First-principles data

[transition-state theory on rev-vdW-DF2//r2SCAN+rVV10] amorphous SiO2 surface bearing 4.1 OH groups per nm², reaction O-H* + MoO2Cl2 → O-MoO2Cl* + HCl at a full inhibitor layer of aniline (bound by aniline + OH* → C6H6N* + H2O; 3.4 per nm²), less one molecule per cell,, supercell area 1.45 nm², p_gas = 10 Pa (remark: not checked against measurements; one patch of a glass that a learned potential made; the slab has a lower form; with estimated vibrations): base-10 logarithm of the per-site net rate in s⁻¹ at 250 °C, assuming no competing reactions = -4.7, base-10 logarithm of the per-site net rate in s⁻¹ at 400 °C, assuming no competing reactions = -3.7, base-10 logarithm of the per-site net rate in s⁻¹ at 550 °C, assuming no competing reactions = -3.0
[HSE06-D3(BJ)//r2SCAN+rVV10] amorphous Si3N4 with 4.3 NH2 and 4.3 NH per nm², carrying the product of Ru(dmbd)(CO)3 → Ru(dmbd)(CO)2* + CO, reaction Ru(dmbd)(CO)2* + H2 → RuH(CO)2(dmbd·H)*, A = 1.16 nm² per cell (remark: not checked against measurements; its edge-sharing tetrahedra may be unusually reactive; one patch of a glass that a learned potential made; the slab has a lower form): reaction energy to the adsorbed products, relative to the separated reactants = -0.01 eV
[DFT-HSE06] monoclinic HfO2 (P21/c), Ti on Hf's site, net spin 1 μB at charge -1 and 2 μB at charge -2 (remark: such values missed their lab check): relaxation energy in charge state -1, from the equilibrium geometry of charge state -2 = 0.93 eV, Huang–Rhys S of the final charge state -1 after a vertical transition at the geometry of charge state -2 = 16, accepting-mode phonon energy ħΩ for charge state -1, along the -1/-2 configuration coordinate = 52 meV, relaxation energy in charge state -2, from the equilibrium geometry of charge state -1 = 0.83 eV, Huang–Rhys S of the final charge state -2 after a vertical transition at the geometry of charge state -1 = 15, accepting-mode phonon energy ħΩ for charge state -2, along the -1/-2 configuration coordinate = 48 meV
[rev-vdW-DF2] O in place of one Ni atom 3.4 Å below the ferromagnetic Ni(100) surface, O relaxes off the site: O height above the topmost atoms of the clean surface = -3.89 Å, distance of O from the ideal lattice position = 0.84 Å, O–Ni NN distance = 1.87 Å, Bader charge of the oxygen atom = -0.85 e, change in the slab's magnetic moment = -0.4 μB, max. host atom displacement = 0.07 Å
[PBE0-D3(BJ) on r2SCAN+rVV10 geometries] organosilicate glass (SiCOH) with 25% of its bridges as Si-CH2-Si (Si32C16O48H32 model), reaction Si-O + HCl → Si-Cl + H-O of one molecule with one Si-O bond, at a typical Si–O–Si linkage of 144°, breaking bond 1.62 Å, target Si bonded to 4 O, leaving O to 2 Si (remark: the glass is a bond-switching model): calculated Γ-point band gap of the cell before the molecule is introduced = 7.01 eV, calculated band gap Eg of the simulation cell (Γ point, pre-reactive complex) = 7.04 eV
[ωB97M-V//ωB97X-D3(BJ)] the gas-phase dissociation SiF2(NiPr2)⁻ → SiF(NiPr2)⁻ + F (remark: not checked against measurements): ΔE of dissociation at 0 K = 6.54 eV
[r2SCAN+rVV10] wurtzite AlN with In on 8.33% of the cation sites and La on 8.33% of the cation sites, stress-free, one quasi-random Al40In4La4N48 cell: effective CN of N = 3.6, average bond distance of N to its bonded neighbors = 1.921 Å
[HSE06+D3(BJ)] an S vacancy near the interface of amorphous Al2O3 on monolayer MoS2, 1.5 Å into the monolayer MoS2 from interface 2, at a site bonded to 3 Mo (remark: one site in one model; a nearby site is lower; a lower state of another sort isn't counted; a broken-symmetry spin state; this method missed its lab check): effective Hubbard correlation energy U of the defect at charge 0 = 1.32 eV, effective Hubbard correlation energy U of the defect at charge -1 = 0.65 eV
[LAK] TiS (P-6m2), r2SCAN structure: ρλ along the a axis at constant λ = 93.0 ×10⁻¹⁶ Ω m², ρ₀λ product along c (constant mean free path approximation) = 91.9 ×10⁻¹⁶ Ω m², ρ×λ figure of merit (constant mean free path, from the isotropic average of the conductivity tensor) = 92.6 ×10⁻¹⁶ Ω m²
[transition-state theory with Eckart tunneling on PBE0-D3(BJ)//ωB97X-D3(BJ)] gas-phase reaction WF6 + Si(OSiH3)3 → WF5 + SiF(OSiH3)3, second reactant: a molecular model of an E′ centre, which is a threefold Si with an unpaired electron; surface modeled: silica (remark: not checked against measurements; overstated, as the saddle lies below the reactants; strong spin-orbit coupling is left out): log10 k_HPL at 100 °C (k in cm³/molecule/s) = -12.1, log10 k_HPL at 200 °C (k in cm³/molecule/s) = -12.5, log10 k_HPL at 300 °C (k in cm³/molecule/s) = -12.7, log10 k_HPL at 400 °C (k in cm³/molecule/s) = -12.8
[rev-vdW-DF2] delta-Ni2Al3 (P-3m1, no. 164): ΔfH at T = 298 K within the harmonic approximation = -0.623 eV atom⁻¹
[HSE06 on r2SCAN geometries] amorphous In-Zn-O with In:Zn = 1:2, H atom (neighbours Zn at 1.60 Å (which has 3 O), Zn at 1.69 Å (3 O); nearest O at 2.65 and 2.76 Å) at an O vacancy holding one H (charge -1; as H on metal; the missing O was bonded to 1 In and 3 Zn; nearest metals In at 1.9 Å, Zn at 1.9 Å, Zn at 2.3 Å, Zn at 2.4 Å and Zn at 3.6 Å) (remark: such values missed their lab check, which had only other elements; a learned potential made the glass; it may ionize in a larger cell; metals trap two of the electrons, and in HSE06 such forms are almost never as stable as charge +1): C_Q (e²qQ/h) of ²H = 0.059 MHz, asymmetry parameter η of the electric field gradient tensor = 0.76